DFT results

formula & symmetry & system & functional & result \\
\hline
C$_8$H$_{18}$N$_2$Te$_4$ & C2/m, monoclinic & at 2 GPa & r²SCAN+D3(BJ) & theoretical band gap 0.46 eV \\
Mn3CoNi4 & P4/mmm & - & DFT-PBEsol & density of states within about 0.2 eV of the Fermi level 1.364 states/eV per atom; spin polarisation near the Fermi level 10.79 %; largest spin moment on one atom 1.742 μB \\